- Ga2SeS (space group P2/m): GLLB-SC theoretical bandgap energy 2.1 eV
- WAl2 (space group P6422): hybrid DFT (HSE06) theoretical bandgap energy 0.0 eV
- Pb₃HgS₄ (space group P1, #1): PET-OMAD-S (machine-learned potential) (remark: without LO-TO splitting) maximum zone-center phonon frequency (no LO-TO splitting) 295 cm⁻¹
- Ba₃GeAlSn₂ (space group Imm2, #44): PET-OMat-S (machine-learned potential) atomic volume 36 Å3/atom
- NaSbTe₂ (space group C2/c, #15): DFT (LDA) modulus of rigidity (Hill average) 13.52 GPa, VRH Young's modulus 35.05 GPa, polycrystalline Poisson's ratio ν (Hill average) 0.296, longitudinal acoustic velocity (polycrystalline average) 2.878 km s⁻¹, polycrystalline transverse sound velocity 1.548 km s⁻¹, θD from the mean sound velocity 166.6 K
- RhNiCu₃Al₅ (space group P4mm, #99): hybrid DFT (HSE06) incompressibility 144 GPa
- HfZr2MoN4 (space group C2): MACE-MPA-0 (machine-learned potential) (remark: without LO-TO splitting) maximum zone-center phonon frequency (no LO-TO splitting) 493 cm⁻¹
- TaFe4Hg (space group F-43m), on the lattice of TaFe4Zn: DFT (LDA) average DOS within approximately ±0.2 eV of the Fermi level 0.917 states/eV per atom, spin polarization near EF -31.83 %, highest spin magnetic moment among all atomic sites 1.291 μB
- Y₂ScInN₄ (space group Pmmm, #47): DFT (PBEsol) atomic volume 13 Å3/atom
- C₂N₂Se (space group Pbca, #61), constrained to the C₂N₂S lattice: DFT (r2SCAN) (remark: doubtful: the result may have an error that comes from the set-up or the analysis) conduction-band effective mass 1.39 m₀
- BaEu₂Cu₆Al₃ (space group C2/m, #12), (010) in-plane biaxial strain of +2.4%: TM average DOS within approximately ±0.4 eV of the Fermi level 1.521 states/eV per atom, spin polarization near EF 65.50 %, highest spin magnetic moment among all atomic sites 6.461 μB
- NbVInC (space group P-3m1, #164): mBEEF atomic volume 14 Å3/atom